Simulation summary

Task: estimate the r2SCAN meta-GGA result for Cu₇Si₂ [Cmcm].
Answer: rigidity modulus 54 GPa and elastic modulus (E) 147 GPa